First-principles data

regular Si atom (as a self-trapping site) near the interface of amorphous SiO2 on amorphous InGaZnO4, a-InGaZnO4 side, 0.1 Å from interface 2, site with 4 O nearest neighbors by DFT-r2SCAN (remark: one site in one model; shallow levels aren't counted) → stable defect charge from VBM to CBM of amorphous InGaZnO4 0.00 e
W on Ga's site near the interface of amorphous Al2O3 on amorphous InGaZnO4, 2.6 Å into the amorphous InGaZnO4 from interface 2 by DFT-r2SCAN (remark: one site in one model; shallow levels aren't counted; includes a wider rearrangement of the stack) → stable defect charge from VBM to CBM of amorphous InGaZnO4 3 e